Simulation summary

Task: estimate the r2SCAN result for the (0 1 0) surface of VHgAgO4 [C2/c].
Answer: surface energy per unit area 0.29 J/m2

Task: estimate the r2SCAN result for the (1 1 1) surface of Ga6Rh7La4 [Im-3m].
Answer: surface energy per unit area 1.14 J/m2

Task: estimate the r2SCAN+rVV10 result for Bi3Ga5O12 [Ia-3d].
Answer: bulk elastic modulus 169 GPa

Task: estimate the r2SCAN+U result for Cr3Mg2Li3Si4O16 [C2/m].
Answer: bulk elastic modulus 178 GPa

Q: What does r2SCAN+rVV10 give for CaSiTeO6 [P312]?
A: The cell volume per atom is 11.7 Å3/atom.

Q: What does r2SCAN give for YSc5ZrC4Sb2HF [R3m]?
A: The ρ_calc is 5.09 g/cm³, the formation energy ΔEcp relative to the most competing phases is 85 meV/atom, the E_coh per atom is 5.71 eV/atom and the DOS at the Fermi level is 0.19 per eV per atom.

Task: estimate the r2SCAN result for YBaGe [Pnma].
Answer: ρ_calc 5.24 g/cm³, formation energy ΔEcp relative to the most competing phases 102 meV/atom, E_coh per atom 3.99 eV/atom and DOS at the Fermi level 0.27 per eV per atom

Task: estimate the r2SCAN result for SnGeSi8 [Cm].
Answer: bulk elastic modulus 87 GPa

Q: What does r2SCAN give for ThCu2RaS4 [Cm]?
A: The ρ_calc is 5.78 g/cm³, the formation energy ΔEcp relative to the most competing phases is 33 meV/atom and the E_coh per atom is 4.92 eV/atom.

Task: estimate the r2SCAN result for the (1 0 1) surface of ZnNiLa [Pnma].
Answer: r2SCAN energy change on adsorption of N2 without dissociation -1.15 eV

Q: What does r2SCAN give for ZnCu3LiSi2S7 [Cc]?
A: The E_form is -0.74 eV/atom.

Q: What does r2SCAN give for FeSc2 [P-1]?
A: The E_form is 0.03 eV/atom.